Crystal, Space group, System, Method, Remark, Result
β-silicon nitride, -, "oxygen dopant on a nitrogen site neighboring a carbon dopant on a silicon site (O(N)–C(Si)), charge -2, spin 1/2, on the N site with 3 Si at a mean 1.74 Å, about C1 symmetry, nucleus: N with 1 C at 1.46 Å and 2 Si at 1.74 Å, 1.46 Å from the atom with the most spin", PBEsol on HSE06 geometries, -, isotropic ¹⁴N hfcc -3.73 MHz; nitrogen-14 anisotropic hyperfine parameter (A∥ − a)/2 3.91 MHz; ¹⁴N quadrupole coupling constant e²qQ/h -2.79 MHz; atomic spin population (Voronoi partitioning) 0.086 electrons
wurtzite aluminum nitride, -, "nitrogen antisite on the aluminum site (N(Al)), charge +3, spin 1/2, about Cs symmetry, nucleus: N with 4 Al at 1.86 to 1.91 Å, 2.9 Å from the atom with the most spin, mean of 2 alike", r2SCAN on HSE06 geometries, in a test radical the isotropic part was over 25% off the all-electron value, isotropic ¹⁴N hfcc 4.45 MHz; nitrogen-14 anisotropic hyperfine parameter (A∥ − a)/2 2.60 MHz
wurtzite gallium nitride, P6_3mc, "nitrogen–gallium divacancy (V(N)–V(Ga)), charge +1, spin 1/2, about C1 symmetry, nucleus: N with 4 Ga at 1.95 Å, 2.98 Å from the atom with the most spin", r2SCAN on HSE06 geometries, in a test radical the isotropic part was over 25% off the all-electron value, isotropic ¹⁴N hfcc 4.72 MHz; nitrogen-14 anisotropic hyperfine parameter (A∥ − a)/2 2.37 MHz
h-boron nitride, -, "hydrogen in an interstitial position neighboring a vacancy on the boron sublattice (H(i)–V(B)), at the measured lattice, charge 0, spin 1, about C2v symmetry, nucleus: N with 3 B at 1.44 to 1.45 Å, 2.36 Å from the atom with the most spin, mean of 2 alike, the lower in isotropic coupling's size of 2 such", DD-PBE0 on HSE06 geometries, -, isotropic ¹⁴N hfcc 6.73 MHz; nitrogen-14 anisotropic hyperfine parameter (A∥ − a)/2 1.49 MHz; ¹⁴N quadrupole coupling constant e²qQ/h -0.39 MHz; atomic spin population (Voronoi partitioning) 0.045 electrons
Si2N2O, Cmc21, "B on Si's site, charge 0, spin 1/2, about C1 symmetry, nucleus: N with 1 B at 1.70 Å and 2 Si at 1.79 to 1.81 Å, with the most spin", DD-PBE0 on HSE06 geometries, -, isotropic ¹⁴N hfcc 32.3 MHz; nitrogen-14 anisotropic hyperfine parameter (A∥ − a)/2 39.5 MHz; ¹⁴N quadrupole coupling constant e²qQ/h 4.23 MHz; atomic spin population (Voronoi partitioning) 0.834 electrons
silicon-I, -, "nitrogen in an interstitial position neighboring carbon in an interstitial position (N(i)–C(i)), charge 0, spin 1/2, about Cs symmetry, nucleus: N with 3 Si at 1.72 to 1.77 Å, part of the defect, 2.56 Å from the atom with the most spin", r2SCAN on HSE06 geometries, in a test radical the isotropic part was over 25% off the all-electron value, isotropic ¹⁴N hfcc -1.03 MHz; nitrogen-14 anisotropic hyperfine parameter (A∥ − a)/2 0.20 MHz
alpha-Al2O3, R-3c, "N on O's site next to a vacancy of O, charge 0, spin 1/2, about C1 symmetry, nucleus: N with 4 Al at 1.83 to 1.88 Å, part of the defect, 4.12 Å from the atom with the most spin", HSE06, -, isotropic ¹⁴N hfcc 12.3 MHz; nitrogen-14 anisotropic hyperfine parameter (A∥ − a)/2 3.17 MHz; ¹⁴N quadrupole coupling constant e²qQ/h 1.26 MHz; nuclear quadrupole coupling asymmetry η 0.86; atomic spin population (Voronoi partitioning) 0.063 electrons; l = 0 projected spin population in the atom's PAW sphere 0.005 electrons